Calculated properties

With ωB97X-D3(BJ), we obtain for the gas-phase formation of MoClI<sub>3</sub> and SiCl<sub>3</sub>I from MoI<sub>4</sub> and SiCl<sub>4</sub> via ligand exchange a Mo-Cl distance (new bond in the first product) of 2.22 Å, a Mo-Cl Mayer bond order (new bond in the first product) of 1.13, a Hirshfeld charge on the Mo in the first product of 0.41 e, a Si-I distance (new bond in the second product) of 2.39 Å, a Si-I Mayer bond order (new bond in the second product) of 1.24 and a Hirshfeld charge on the Si in the second product of 0.29 e.

Calculations on the gas-phase ligand exchange MoF5 + BCl3 → MoClF4 + BCl2F with ωB97X-D3(BJ) yield a Mo-Cl distance (new bond in the first product) of 2.21 Å, a Mo-Cl Mayer bond order (new bond in the first product) of 1.17, a Hirshfeld charge on the Mo in the first product of 0.98 e, a B-F distance (new bond in the second product) of 1.32 Å, a B-F Mayer bond order (new bond in the second product) of 1.27 and a Hirshfeld charge on the B in the second product of 0.25 e.

Calculations on the MoH<sub>4</sub>Cl···SiH<sub>3</sub>Cl product complex formed by gas-phase ligand exchange between MoH<sub>3</sub>Cl<sub>2</sub> and SiH<sub>4</sub> (in the doublet electronic state) with ωB97X-D3(BJ) yield a Mo-Cl distance (bond that the reaction breaks) of 4.07 Å, a Mo-Cl Mayer bond order (bond that the reaction breaks) of 0.03, a Si-H distance (bond that the reaction breaks) of 2.68 Å, a Si-H Mayer bond order (bond that the reaction breaks) of 0.00, a Mo-H distance (bond that the reaction forms) of 1.67 Å and a Mo-H Mayer bond order (bond that the reaction forms) of 0.94.

Calculations on the product complex of the gas-phase ligand exchange MoOCl3 + Al(C2H5)3 → MoO(C2H5)Cl2 + Al(C2H5)2Cl (doublet) with ωB97X-D3(BJ) yield a Mo-Cl distance (bond that the reaction breaks) of 2.53 Å, a Mo-Cl Mayer bond order (bond that the reaction breaks) of 0.62, a Al-C distance (bond that the reaction breaks) of 4.10 Å, a Al-C Mayer bond order (bond that the reaction breaks) of 0.00, a Mo-C distance (bond that the reaction forms) of 2.08 Å and a Mo-C Mayer bond order (bond that the reaction forms) of 1.10.